- O interstitial near the amorphous HfO2/amorphous Al2O3 interface, 3.1 Å into the amorphous HfO2 from interface 1, bonded to 2 Hf + 1 O at charge +2, bonded to 3 Hf at charge -2: DFT-HSE06 (remark: one site in one model; the defect moves or rebonds away from this site; this method missed its lab check) isotropic O-17 hyperfine coupling of the atom with the most spin (charge state -1) -66.7 MHz
- amorphous In-Zn-O with In:Zn = 1:2, O atom (neighbours Zn at 1.90 Å (which has 4 O), Zn at 1.91 Å (4 O), Zn at 1.92 Å (4 O); 2.16 Å from the defect) at an O vacancy (charge 0; the missing O was bonded to 2 In and 2 Zn; nearest metals Zn at 2.1 Å, Zn at 2.2 Å, In at 2.3 Å, In at 2.6 Å and Zn at 3.3 Å): HSE06 ΔSCF on r2SCAN geometries (remark: not checked against measurements; a learned potential made the glass) core-level O 1s binding-energy shift (relative to its element's mean in the defect-free film) -0.59 eV